Simulation summary

- rearranged form of fluorinated wurtzite ZnO(10-10), with F, recoil ejection of ZnF from the surface, kick along the outward normal to the group ZnF as a whole with ligands that it shared with its neighbours, which has 3 Zn-F, 1 Zn-O and 1 F-Zn bonds to the surface and whose Zn lies 1.34 Å below the highest atom, 1.34 nm² cell at 0 K: r2SCAN molecular dynamics (remark: not checked against measurements; may be off, as the trajectory didn't conserve energy well) outward kinetic energy left to the ZnF2 once it has escaped (estimated after a recoil of 6.119 eV) 0.08 eV